Simulation summary

rhombohedral LaSbFe2O6 in R3 was studied in PET-OMat-S (machine-learned potential), where its elastic constant C44 equals 37.29 GPa, its Poisson's ratio (Hill average) equals 0.299, its longitudinal speed of sound in a polycrystal equals 5.136 km/s, its transverse speed of sound in a polycrystal equals 2.748 km/s and its elastic Debye temperature equals 391.1 K.